Simulation summary

When CaB2O4 (calcium metaborate) (P6_3, No. 173) is calculated with r2SCAN, the in-plane (ab) hole effective mass is 7.8 mₑ and the c-axis hole mass mh,c is 6.8 mₑ.

When Mg3Ni2Sn2 (R-3m) is calculated with r2SCAN, the Ni 3d contribution to N(EF) in states per eV per Ni atom is 0.38, the Sn 5s contribution to N(EF) in states per eV per Sn atom is 0.040 and the Sn 5p contribution to N(EF) in states per eV per Sn atom is 0.36.